Calculated properties

crystal & space group & system & functional & remark & result \\
\hline
TiSnSe4 & P2221 & - & GGA-PBEsol & without LO-TO splitting & ω$_{max}$(Γ) 356 1/cm \\
cubic Cu$_{3}$In & Pm-3m & - & HSEsol & - & calculated energy gap 0.00 eV \\
trigonal Cd$_{2}$Mn$_{2}$SeTe$_{3}$ & P3m1 & - & PET-OMat-S (machine-learned potential) & not the ground state & cell volume per atom 32.4 A^3/atom \\
hexagonal SrZn$_{3}$Ag$_{2}$ & P6/mmm & - & SevenNet-0 (machine-learned potential) & - & formation energy per atom -0.23 eV per atom \\
rhombohedral Pb$_{6}$HgSe$_{3}$Te$_{4}$ & R3m & - & r²SCAN & - & cell volume per atom 41.5 A^3/atom \\
tetragonal Pt$_{2}$CuAl & P4/mmm & - & PET-OMAD-S (machine-learned potential) & - & second-order elastic constant C$_{44}$ 96.08 GPa; Hill-averaged Poisson ratio 0.313; longitudinal sound velocity v$_{l}$ (polycrystalline) 4.610 km s⁻¹; polycrystalline transverse sound velocity 2.405 km s⁻¹; Debye temperature Θ$_{D}$ from the average sound velocity 335.6 K \\
Cr3PdN & Pm-3m & - & r²SCAN & - & cell volume per atom 11.0 A^3/atom \\
BaNiPF & P4/nmm & -0.8% biaxial strain in the (001) plane & GGA-PBEsol & - & calculated energy gap 0.00 eV \\
LuSc2F9 & R-3 & - & B1WC & - & calculated energy gap 7.91 eV \\
orthorhombic V$_{5}$Cr & Cmmm & - & PBEsol+DMFT & - & largest long-lived d-shell local moment in the paramagnetic state 0.315 μ_B; maximum instantaneous local moment of a d shell 1.975 μ_B; quasiparticle mass enhancement 1.314 \\
orthorhombic Cu$_{2}$ZnI$_{2}$Cl$_{2}$ & Cmm2 & - & r²SCAN & - & mean electronic dielectric constant ε$_{∞}$ 4.376; directionally averaged long-wavelength refractive index 2.092 \\
ScAlTa2O8 & P2/m & - & r²SCAN & - & cell volume per atom 11.1 A^3/atom \\